Compound & System & Functional & Remark & Minimum removal energy over the sites sampled, any ligands coming from the surface [eV] \\
\hline
HCl-treated MoO3(010) (alpha phase, bare before treatment, 1.5 molecules adsorbed per nm²) & removal of one surface atom as H2O(g), 1.29 nm² surface cell & HSE06//r²SCAN+rVV10 & not checked against measurements; an upper bound; the slab may be too thin & 1.17 \\